| compound | space group | system | functional | remark | result |
|---|---|---|---|---|---|
| α-quartz SiO<sub>2</sub> | P3<sub>2</sub>21, No. 154 | hafnium atom occupying a silicon lattice site adjacent to a vacant oxygen site, charge +1, spin 1/2, about C1 symmetry, nucleus: O with 2 Si at 1.59 to 1.65 Å, 1.59 Å from the atom with the most spin | DD-PBE0 on HSE06 geometries | this charge is never the stable one | ¹⁷O Fermi contact term -59.8 MHz; oxygen-17 anisotropic hyperfine constant b, defined by A∥ = a + 2b -12.5 MHz; ¹⁷O quadrupole coupling constant -5.27 MHz; ∫(ρ↑ − ρ↓) dV over the atom's Voronoi cell 0.077 electrons |
| InGaZnO4 | P2/m | vacancy of In, Ga and Zn ordered in rows, charge 0, spin 1/2, on the In site with 6 O at a mean 2.19 Å, about C1 symmetry, nucleus: O with 2 Ga at 1.87 to 1.91 Å and 1 Zn at 2.00 Å, 2.76 Å from the atom with the most spin | DD-PBE0 on HSE06 geometries | the state is in doubt | ¹⁷O Fermi contact term -3.98 MHz; oxygen-17 anisotropic hyperfine constant b, defined by A∥ = a + 2b -3.01 MHz; ¹⁷O quadrupole coupling constant 5.17 MHz; ∫(ρ↑ − ρ↓) dV over the atom's Voronoi cell 0.015 electrons |
| orthorhombic Si<sub>2</sub>N<sub>2</sub>O | Cmc2<sub>1</sub>, No. 36 | aluminum atom occupying a silicon lattice site, charge +1, spin 1, about C1 symmetry, nucleus: O with 2 Si at 1.60 to 1.64 Å, 2.65 Å from the atom with the most spin, mean of 2 alike | HSE06 | - | ¹⁷O Fermi contact term -5.51 MHz; oxygen-17 anisotropic hyperfine constant b, defined by A∥ = a + 2b -2.62 MHz; ¹⁷O quadrupole coupling constant -5.11 MHz; η<sub>Q</sub> 0.25; ∫(ρ↑ − ρ↓) dV over the atom's Voronoi cell 0.027 electrons; net s-electron spin within the atom's projector augmented-wave sphere 0.002 electrons |
| alpha-Al<sub>2</sub>O<sub>3</sub> | R-3c, No. 167 | germanium atom occupying an aluminum lattice site adjacent to a vacant oxygen site, charge -2, spin 1/2, about C1 symmetry, nucleus: O with 4 Al at 1.84 to 2.19 Å, 3.3 Å from the atom with the most spin | r2SCAN on HSE06 geometries | in a test radical the isotropic part was over 25% off the all-electron value | ¹⁷O Fermi contact term -46.1 MHz; oxygen-17 anisotropic hyperfine constant b, defined by A∥ = a + 2b -4.72 MHz |
| monoclinic HfO2 | P21/c | F on O's site, charge 0, spin 1/2, on the O site with 3 Hf at a mean 2.08 Å, about C1 symmetry, nucleus: O with 4 Hf at 2.12 to 2.28 Å, 2.13 Å from the atom with the most spin | PBEsol on HSE06 geometries | - | ¹⁷O Fermi contact term -1.10 MHz; oxygen-17 anisotropic hyperfine constant b, defined by A∥ = a + 2b -6.07 MHz; ¹⁷O quadrupole coupling constant 0.33 MHz; ∫(ρ↑ − ρ↓) dV over the atom's Voronoi cell 0.077 electrons |
| wurtzite ZnO | P6<sub>3</sub>mc, No. 186 | gallium atom occupying a zinc lattice site adjacent to a vacant zinc site, charge +1, spin 1, about Cs symmetry, nucleus: O with 3 Zn at 1.89 to 1.91 Å, 3.49 Å from the atom with the most spin | HSE06 | - | ¹⁷O Fermi contact term -3.93 MHz; oxygen-17 anisotropic hyperfine constant b, defined by A∥ = a + 2b -3.14 MHz; ¹⁷O quadrupole coupling constant 2.84 MHz; η<sub>Q</sub> 0.01; ∫(ρ↑ − ρ↓) dV over the atom's Voronoi cell 0.039 electrons; net s-electron spin within the atom's projector augmented-wave sphere 0.001 electrons |
| monoclinic ZrO<sub>2</sub> | P2<sub>1</sub>/c, No. 14 | aluminum atom occupying a zirconium lattice site, charge +1, spin 1, about C1 symmetry, nucleus: O with 1 Al at 2.10 Å and 2 Zr at 2.28 to 2.41 Å, with the most spin | PBEsol on HSE06 geometries | a lower, rearranged state exists | ¹⁷O Fermi contact term -13.1 MHz; oxygen-17 anisotropic hyperfine constant b, defined by A∥ = a + 2b -40.2 MHz; ¹⁷O quadrupole coupling constant -7.66 MHz; ∫(ρ↑ − ρ↓) dV over the atom's Voronoi cell 0.709 electrons |
| HfZrO4 | Pc | C on O's site, polar orthorhombic phase, Hf and Zr in alternate (001) planes, charge -1, spin 1/2, on the O site with 2 Hf and 2 Zr at a mean 2.19 Å, about C1 symmetry, nucleus: O with 2 Hf at 2.13 to 2.23 Å and 2 Zr at 2.17 to 2.28 Å, 2.55 Å from the atom with the most spin | PBEsol on HSE06 geometries | this charge is never the stable one | ¹⁷O Fermi contact term -17.7 MHz; oxygen-17 anisotropic hyperfine constant b, defined by A∥ = a + 2b -9.40 MHz; ¹⁷O quadrupole coupling constant 1.11 MHz; ∫(ρ↑ − ρ↓) dV over the atom's Voronoi cell 0.064 electrons |